First-principles data

ωB97M-V/SMD//B3LYP-D4 predicts that Int-2 in the acidic hydrolytic breaking of the silicon–nitrogen bond of SiF$_3$–N(SiH$_3$)$_2$ (cluster model for silicon nitride) with aqueous H$_3$O⁺ (4 further explicit waters, etchant at 1 mol/L, associative path; at this point: adduct) has a Si(central)–N(leaving) Wiberg index of 0.43, an IAO charge on the central Si atom of 2.00 e, an IAO charge on the leaving N of -1.10 e and a Wiberg bond index (WBI) for the new Si-O bond of 0.71.